Computed values

Within r²SCAN ΔSCF on r²SCAN+rVV10 geometries, a C atom (in C5H13O2Si; bonded to 2 H and 2 C) of the adsorbed product of the step O-H* + Si(nPr)(OMe)3 → O-Si(nPr)(OMe)2* + MeOH on OH-terminated amorphous SiO<sub>2</sub> (4.1 OH nm⁻²) (adsorbed at an areal density of 0.69/nm²) (remark: its lab check passed, but had no case like this; one small patch, and a learned potential made the glass; the surface is metastable, as it has a lower form; the product may have lower forms) is found to have a binding energy E<sub>b</sub> of the carbon 1s level with respect to the vacuum level of the surface without adsorbates (calibrated to one measured line) of 290.85 eV.